First-principles data

Q: What does r2SCAN+rVV10 give for ScSbSe3 in P21/m, no. 11?
A: The magnetic moment per atom is 0.00 μB/atom.

Q: What does r2SCAN+U+rVV10 give for Ni3(PO4)2·8H2O in C2/m, no. 12?
A: The magnetic moment per atom is 0.00 μB/atom.

Q: What does r2SCAN give for Li5Cu2Ge2 in P-3m1?
A: The magnetic moment per atom is 0.00 μB/atom.

Q: What does r2SCAN+rVV10 give for CsBi4Se7 in C2/m, no. 12?
A: The magnetic moment per atom is 0.00 μB/atom.

Task: estimate the r2SCAN result for Ag3AuCd in Cm, no. 8.
Answer: magnetic moment per atom 0.00 μB/atom

Task: estimate the r2SCAN+D4 result for Ge8TeSe7 in P-1.
Answer: magnetic moment per atom 0.00 μB/atom

Task: estimate the r2SCAN result for Rh3Zn5 in Cmmm.
Answer: magnetic moment per atom 0.00 μB/atom

Task: estimate the r2SCAN result for SrB2S4 in R-3, no. 148.
Answer: magnetic moment per atom 0.00 μB/atom